Computed values

Sr2Cr3As2O2 in I-4m2 / r2SCAN / minimum optical phonon frequency ω_min at the Γ point (imaginary modes negative): 72.00 cm-1
monoclinic LuScGe₂O₇ in C2 / HSE06 / calculated min. direct gap: 5.939 eV
monoclinic Zn₃SSeTe in Cm, applied [001]–[010] shear of +3.38% / PBEsol (remark: without LO-TO splitting) / top zone-centre optical mode: 303 cm-1
orthorhombic ordered In₀.₇₅Al₀.₂₅P₀.₇₅Sb₀.₂₅ in Pmm2, (100) plane strained biaxially by +1% / PET-OMat-S+D3(BJ) (machine-learned potential) / E_strain: 1.916 meV atom⁻¹ / mean biaxial stress (tension positive): 1.170 GPa